{"compound": "Al3CuNi", "space_group": "P-3m1", "method": "DFT (r2SCAN)", "formation energy from the elements [eV atom⁻¹]": -0.5}